Calculated properties

Formula & Space group & System & Method & Remark & Result \\
\hline
Bi1 P1 Sc2 & R-3m, no. 166 & neutral interstitial oxygen, supercell of 28 atoms & TASK & - & D(E) averaged from about 0.4 eV below to about 0.4 eV above EF 0.354 states/eV per atom \\
A15 Ti3Ir & Pm-3n, no. 223 & lithium at the titanium position, 1 in every 24 substituted & HSEsol & - & D(E) averaged from about 0.4 eV below to about 0.4 eV above EF 0.846 states/eV per atom \\
P3 S4 Sc8 & C2/m, no. 12 & - & OFR2 & - & D(E) averaged from about 0.4 eV below to about 0.4 eV above EF 0.417 states/eV per atom \\
Ga2 Rh3 V1 & P4/mmm, no. 123 & indium at the gallium position, 1 in every 8 substituted & DFT (PBEsol) & - & D(E) averaged from about 0.4 eV below to about 0.4 eV above EF 0.605 states/eV per atom \\
HfZrIr6B & F-43m & - & WC & - & D(E) averaged from about 0.4 eV below to about 0.4 eV above EF 0.379 states/eV per atom \\
Co1 Pb1 Sn1 & P4/mbm, no. 127 & - & DFT (PBEsol) & - & D(E) averaged from about 0.4 eV below to about 0.4 eV above EF 0.743 states/eV per atom \\
B6 Y1 & Pm-3m, no. 221 & fluorine at the boron position, 1 in every 24 substituted & SG4 & - & D(E) averaged from about 0.4 eV below to about 0.4 eV above EF 0.135 states/eV per atom \\
Al2 O1 Sc6 & Fm-3m, no. 225 & sulfur at the oxygen position, 1 in every 4 substituted & OFR2 & - & D(E) averaged from about 0.4 eV below to about 0.4 eV above EF 0.978 states/eV per atom \\
Co1 Fe4 Ni1 Pd2 & P4/mmm, no. 123 & neutral iron on the nickel site, supercell of 32 atoms & optPBE-vdW & - & D(E) averaged from about 0.4 eV below to about 0.4 eV above EF 1.005 states/eV per atom; spin polarisation in the vicinity of the Fermi level -41.09 %; M_tot per cell 55.62 Bohr magnetons; largest atomic spin magnetic moment 2.663 Bohr magnetons \\
As2 Mg1 Pd4 & P1, no. 1 & neutral arsenic on the magnesium site (12-fold site), supercell of 28 atoms & DFT (PBEsol) & - & D(E) averaged from about 0.4 eV below to about 0.4 eV above EF 0.417 states/eV per atom \\
B2 Co5 Ni1 & Pmn21, no. 31 & phosphorus at the boron position (site 2 of 2), 1 in every 8 substituted & DFT (PBEsol) & - & D(E) averaged from about 0.4 eV below to about 0.4 eV above EF 1.040 states/eV per atom; spin polarisation in the vicinity of the Fermi level -54.47 %; M_tot per cell 22.9 Bohr magnetons; largest atomic spin magnetic moment 1.263 Bohr magnetons \\
UCoGa & P-62m & Hg substituting for Ga, 16.7% Hg & DFT (r2SCAN) & doubtful & D(E) averaged from about 0.4 eV below to about 0.4 eV above EF 0.984 states/eV per atom; spin polarisation in the vicinity of the Fermi level 37.66 %; M_tot per cell 10.17 Bohr magnetons; largest atomic spin magnetic moment 1.870 Bohr magnetons \\
As1 B2 Ta3 & P63/mmc, no. 194 & - & DFT (r2SCAN) & - & D(E) averaged from about 0.4 eV below to about 0.4 eV above EF 0.199 states/eV per atom \\
CsCl-type RhAl & - & ruthenium at the aluminum position, Ru doping level: 6.25% & WC & - & D(E) averaged from about 0.4 eV below to about 0.4 eV above EF 0.466 states/eV per atom; spin polarisation in the vicinity of the Fermi level -10.24 % \\
Ba8 Cu1 Pd3 & R-3m, no. 166 & platinum at the palladium position, 1 in every 6 substituted & DFT (PBEsol) & - & D(E) averaged from about 0.4 eV below to about 0.4 eV above EF 0.747 states/eV per atom \\
Y4Ru3Rh & P4/mmm & neutral Ru vacancy (site 1 of 3), 32-atom cell & HSEsol & - & D(E) averaged from about 0.4 eV below to about 0.4 eV above EF 0.512 states/eV per atom \\
In1 La2 Pd3 Si4 & P-4m2, no. 115 & copper at the palladium position (5-fold site), 1 in every 12 substituted & DFT (r2SCAN) & - & D(E) averaged from about 0.4 eV below to about 0.4 eV above EF 0.314 states/eV per atom \\
B1 Ga2 Ru2 Y1 & P4/mmm, no. 123 & neutral boron on the gallium site, supercell of 24 atoms & r²SCAN+D3(BJ)+SOC & - & D(E) averaged from about 0.4 eV below to about 0.4 eV above EF 0.317 states/eV per atom \\
Au1 In7 Sr2 & Cmm2, no. 35 & - & DFT (PBEsol) & - & D(E) averaged from about 0.4 eV below to about 0.4 eV above EF 0.307 states/eV per atom \\
Ag1 La2 Y1 & C2/m, no. 12 & - & hybrid DFT (HSE06) & - & D(E) averaged from about 0.4 eV below to about 0.4 eV above EF 0.939 states/eV per atom \\
In1 Ni3 & Pm-3m, no. 221 & - & DFT-LDA & - & D(E) averaged from about 0.4 eV below to about 0.4 eV above EF 1.267 states/eV per atom; spin polarisation in the vicinity of the Fermi level -20.38 %; largest atomic spin magnetic moment 0.200 Bohr magnetons \\
Al3 Zr2 & Fdd2, no. 43 & - & v2-sregTM & - & D(E) averaged from about 0.4 eV below to about 0.4 eV above EF 0.573 states/eV per atom \\
Ga1 Ir1 O6 Sr1 & P312, no. 149 & lead at the gallium position, 1 in every 6 substituted & DFT (r2SCAN) & - & D(E) averaged from about 0.4 eV below to about 0.4 eV above EF 0.647 states/eV per atom \\
In3 Ir2 Sc3 & P-62m, no. 189 & neutral scandium on the iridium site, supercell of 24 atoms & MS-PBEl & - & D(E) averaged from about 0.4 eV below to about 0.4 eV above EF 0.583 states/eV per atom \\
Ga1 In8 Mg6 & R-3, no. 148 & - & OFR2 & - & D(E) averaged from about 0.4 eV below to about 0.4 eV above EF 0.410 states/eV per atom \\
La2Co3Ir3Rh4 & Imm2 & - & optPBE-vdW & - & D(E) averaged from about 0.4 eV below to about 0.4 eV above EF 1.446 states/eV per atom; spin polarisation in the vicinity of the Fermi level -30.24 %; largest atomic spin magnetic moment 1.263 Bohr magnetons \\
Hf6 Rh1 Sn2 & P-62m, no. 189 & neutral tin on the hafnium site (13-fold site), supercell of 27 atoms & SCAN & - & D(E) averaged from about 0.4 eV below to about 0.4 eV above EF 0.739 states/eV per atom \\
In3 Te4 & P-43m, no. 215 & - & DFT (r2SCAN) & - & D(E) averaged from about 0.4 eV below to about 0.4 eV above EF 0.527 states/eV per atom \\
Fe25 Ir2 & I4/mmm, no. 139 & intermediate pair & hybrid DFT (HSE06) & - & D(E) averaged from about 0.4 eV below to about 0.4 eV above EF 0.851 states/eV per atom \\
Fe4 Sn2 U1 & P42/mnm, no. 136 & - & DFT (r2SCAN) & doubtful & D(E) averaged from about 0.4 eV below to about 0.4 eV above EF 0.807 states/eV per atom; spin polarisation in the vicinity of the Fermi level -42.97 %; largest atomic spin magnetic moment 2.594 Bohr magnetons \\
A15 Ta3Au & Pm-3n & Sb substituting for Au, 1 in 16 & r²SCAN+SOC & - & D(E) averaged from about 0.4 eV below to about 0.4 eV above EF 0.989 states/eV per atom \\
Ba3 Hf1 O9 Sc2 & P-3m1, no. 164 & neutral hafnium on the scandium site, supercell of 30 atoms & DFT (r2SCAN) & - & D(E) averaged from about 0.4 eV below to about 0.4 eV above EF 0.705 states/eV per atom \\